PET-MAD-S 1.6 (machine-learned potential) predicts that HfMoCN [R3m, #160] has a C44 of 153.5 GPa, a Poisson's ratio (Hill) of 0.302, an isotropic aggregate VP of 6.173 km s⁻¹, a S-wave velocity of the polycrystalline material of 3.289 km s⁻¹ and a θD^el of 490.8 K. PBEsol predicts that CuSiSb2 [P4/mmm, #123] (at 4 GPa) has a DOS near EF (about ±0.2 eV) of 0.484 states/eV per atom.